First-principles data

| formula | space group | functional | result |
|---|---|---|---|
| SrRu2S5 | Pca2_1 | r2SCAN meta-GGA | formation energy -0.98 eV/atom |
| Ru3O4 | C222_1 | r2SCAN meta-GGA | formation energy -0.93 eV/atom |
| Y7Zn2H10 | I4/mmm | GGA-PBEsol | shear modulus μ 47 GPa; Young's modulus E 117 GPa |
| Cm2CoB3 | P6/mmm | r2SCAN meta-GGA | K0 126 GPa |